Calculated properties

Formula & Space group & System & Theory & Remark & Substitution energy [eV] \\
\hline
Pd2AuCu9 & P4/mmm, No. 123 & Cd-for-Cu substitution (Cd(Cu)) (site 2 of 4), sublattice concentration 1/36 & DFT-HSE06 & doubtful: it includes the strain energy of another functional's geometry & -0.33 \\
SrBiO3 & C2/c, No. 15 & As-for-Bi substitution (As(Bi)) (site 2 of 2), sublattice concentration 1/8 & DFT-PBEsol & - & -0.94 \\
BaMg2AuAg & I4mm, No. 107 & Sr-for-Ba substitution (Sr(Ba)), sublattice concentration 1/5 & DFT-PBEsol & - & -0.04 \\
Ta3B4 & Immm & Re substituting for Ta (7-fold site), 1 in 15 & DFT-r2SCAN & - & 1.63 \\
graphite (carbon) & P63/mmc, No. 194 & substitutional S (S(C)) (site 1 of 2), sublattice concentration 1/48 & vdW-DF3-opt2 & doubtful: the cell's symmetry or starting geometry may have kept it from a lower structure & 5.26 \\
HfMoFe4 & F-43m & Ti substituting for Hf, 1 in 4 & DFT-r2SCAN & doubtful & 0.19 \\
Ag3PSe4 & Pmn21, No. 31 & Al-for-P substitution (Al(P)), sublattice concentration 1/4 & DFT-HSE06 & doubtful: it includes the strain energy of another functional's geometry & -0.47 \\
Zr3Ru4Ga & R-3m, No. 166 & In-for-Ga substitution (In(Ga)), sublattice concentration 1/4 & MACE-MPA-0 (machine-learned potential) & - & 0.56 \\
IrSn & P-3m1, No. 164 & Ru-for-Ir substitution (Ru(Ir)), sublattice concentration 1/18 & DFT-PBEsol & - & 0.67 \\
theta-Al2O3 & C2/m & Ge substituting for Al (4-fold site), 1 in 24 & PBEsol+D3 & doubtful: it includes the strain energy of another functional's geometry & 5.77 \\
Hf5In3 & P63/mcm, No. 193 & Zr-for-Hf substitution (Zr(Hf)) (8-fold site), sublattice concentration 1/20 & DFT-r2SCAN & - & -0.20 \\
ScAl2CNO & R-3m, No. 166 & Ti-for-Sc substitution (Ti(Sc)) (next to 6 C), sublattice concentration 1/6 & DFT-PBEsol & - & 0.48 \\
Pb2AlTaO6 & R-3, No. 148 & Zn-for-Al substitution (Zn(Al)), sublattice concentration 1/4 & DFT-HSE06 & doubtful: it includes the strain energy of another functional's geometry & 6.68 \\
Cs2Hg3I8 & P1, No. 1 & Sr-for-Cs substitution (Sr(Cs)), sublattice concentration 1/4 & DFT-HSE06 & doubtful: it includes the strain energy of another functional's geometry & -0.09 \\
ordered Mg0.5Zn1.5LaIn2 & C222, No. 21 & Ag-for-In substitution (Ag(In)) (site 2 of 3), sublattice concentration 1/12 & PET-OMAD-S (machine-learned potential) & - & 0.08 \\
Bi2Ge3O9 & P63/m & Se substituting for Ge, 1 in 6 & r2SCAN+rVV10 & - & 4.30 \\